Relaxed structures from a DFT study of the reaction Si2Cl6* → 2 SiCl3* on Si-terminated PtSi(011) (axes b < a < c) precovered with 3.8 PF3 per nm²

They can include metastable forms and reference structures, such as a clean host or a free molecule. Learned potentials proposed many of the starting structures, and made any amorphous part.

A slab (F18P6Pt48Si48), relaxed in rev-vdW-DF2 with the first 48 atoms held:
120
Lattice="13.2958 0 0 -5.9615 11.8844 0 0 0 30" pbc="T T F"
Si 6.135 1.099 6
Si 12.101 1.52 6
Si 1.321 4.07 6
Si 7.286 4.491 6
Si -3.494 7.041 6
Si 2.472 7.462 6
Si 4.988 10.012 6
Si -2.342 10.433 6
Pt 3.877 0.831 6.859
Pt 8.06 2.352 6.859
Pt -0.938 3.802 6.859
Pt 3.245 5.323 6.859
Pt 7.544 6.773 6.859
Pt -1.569 8.294 6.859
Pt 2.729 9.744 6.859
Pt 6.912 11.265 6.859
Pt 10.164 0.376 7.21
Pt 1.167 1.826 7.21
Pt 5.35 3.347 7.21
Pt 9.648 4.797 7.21
Pt 0.535 6.318 7.21
Pt 4.834 7.768 7.21
Pt -4.279 9.289 7.21
Pt 0.019 10.739 7.21
Si 7.906 0.108 8.069
Si 10.422 2.658 8.069
Si 3.091 3.079 8.069
Si 5.607 5.629 8.069
Si -1.723 6.051 8.069
Si 0.793 8.601 8.069
Si 6.758 9.022 8.069
Si -4.021 11.572 8.069
Si 4.608 0.151 9.099
Si 7.124 2.701 9.099
Si -0.206 3.122 9.099
Si 2.31 5.672 9.099
Si 8.275 6.093 9.099
Si -2.505 8.643 9.099
Si 3.461 9.065 9.099
Si 5.977 11.615 9.099
Pt 0.567 0.984 9.958
Pt 4.866 2.433 9.958
Pt 9.049 3.955 9.958
Pt 0.051 5.405 9.958
Pt 4.234 6.926 9.958
Pt 8.533 8.376 9.958
Pt -0.58 9.897 9.958
Pt 3.719 11.347 9.958
Pt 11.191 1.979 10.218
Pt -3.242 10.877 10.245
Pt 6.961 0.441 10.278
Pt 2.114 3.45 10.289
Pt 6.358 4.943 10.28
Pt -2.689 6.408 10.255
Pt 1.558 7.931 10.284
Pt 5.81 9.361 10.271
Si 2.839 1.302 11.047
Si 8.929 1.669 11.042
Si 7.785 10.581 11.029
Si -1.974 4.263 11.1
Si 4.09 4.65 11.105
Si -0.687 7.588 11.093
Si 6.555 7.208 11.247
Si 1.717 10.19 11.274
Si 0.712 4.557 12.248
Si 5.434 1.594 12.271
Si 7.964 4.213 12.265
Si 3.148 7.208 12.258
Si 9.156 7.527 12.32
Si -1.587 10.155 12.252
Si 4.306 10.519 12.295
Si -0.31 1.231 12.372
Pt 10.556 0.978 12.84
Pt -3.906 9.862 12.884
Pt 5.638 3.978 12.997
Pt 9.981 5.316 13.01
Pt 0.872 6.944 13.013
Pt 5.165 8.299 13.012
Pt 7.718 1.923 13.065
Pt -1.833 7.798 13.147
Pt 6.62 10.767 13.062
Pt 0.347 11.309 13.086
Pt 3.417 0.483 13.185
Pt -1.192 3.388 13.158
Pt 2.891 4.847 13.191
Pt 7.263 6.418 13.594
Pt 2.44 9.442 13.602
Si 3.652 2.723 13.965
Si 9.758 2.934 14.082
Si -1 5.682 14.108
Si 4.793 6.109 14.113
Si 8.696 0.054 14.231
Pt 1.254 2.205 14.187
Si 7.494 8.87 14.235
Si -0.055 9.13 14.209
Si -4.767 11.675 14.326
P 7.765 5.845 15.739
P 2.907 8.973 15.775
P 9.57 1.473 16.129
P 4.597 2.491 16.075
P -4.894 10.084 16.146
F 6.002 1.84 16.219
F 7.506 4.356 16.178
P 0.743 2.801 16.274
F 9.211 6.009 16.31
F 2.754 7.506 16.314
F 4.326 9.309 16.352
F 10.917 0.702 16.488
F -0.641 3.463 16.622
F -4.167 8.772 16.736
F 4.779 3.799 16.906
F 6.963 6.563 16.885
F 2.037 9.705 16.859
F 1.671 3.844 17.023
F 3.792 1.618 17.087
F 9.86 2.724 17.116
F 7.148 10.201 17.107
F -3.915 11.016 17.05
F 8.555 0.833 17.198
F 0.722 1.679 17.373
